Simulation summary

* Ni₃PdFe₂Mn₂ (space group P4mm, no. 99), uniaxially strained by -0.75% along [001]: PET-OMat-S (machine-learned potential) ΔE vs. the undeformed cell 0.165 meV/atom, longitudinal stress in uniaxial tension (+) or compression (−) -0.592 GPa
* ordered WS₀.₅Se₁.₅ (space group P3m1, no. 156), biaxial ε∥ = +1.5%, (0001) plane: PBE+D3(BJ) (remark: doubtful) average ε∞ 12.91, isotropically averaged refractive index n(λ → ∞) 3.592
* TiSiC₂ (space group P3m1, no. 156): PET-MAD-S 1.6 (machine-learned potential) atomic volume 11.6 Å3/atom
* GeSi₂O₆ (space group C2, no. 5), under +1.5% shear between [010] and [100]: rigid-ion Morse (force field) lowest q = 0 optical phonon frequency ν_opt (minus sign if imaginary) 137.6 cm^-1
* AsNbSe4, sheet: r2SCAN meta-GGA calculated band-gap energy 0.00 eV
* Al₂Pt (space group I4/mmm, no. 139): PW91 (remark: without LO-TO splitting) highest Γ-point phonon frequency 432 cm^-1
* GeHfO3 (space group Pm-3m): RPBE calculated band-gap energy 1.61 eV
* Ti2S3Se (space group P3m1): PBE+D3(BJ) electronic density of states near the Fermi level (within about 0.2 eV) 0.225 states/eV per atom
* V₂ZnCdO₇ (space group Ima2, no. 46): r2SCAN meta-GGA maximum atom-resolved spin moment 0.000 Bohr magnetons
* Pb₂Cr₄O₉F₂ (space group C2/m, no. 12): PBE+U maximum atom-resolved spin moment 2.460 Bohr magnetons
* wurtzite AlN (space group P6₃mc, no. 186), uniaxially strained by +0.75% along [112̄0]: DFT (PBEsol) lowest q = 0 optical phonon frequency ν_opt (minus sign if imaginary) 235.4 cm^-1, average ε∞ 4.571; vs measured: unstrained AlN (P63mc): electronic permittivity = 4.6
* Pt₃SSe₃Te₂ (space group P3m1, no. 156), biaxial ε∥ = +1.5%, (0001) plane: PBE+D3(BJ) ΔE vs. the undeformed cell 4.898 meV/atom, mean biaxial stress (tension positive) 2.530 GPa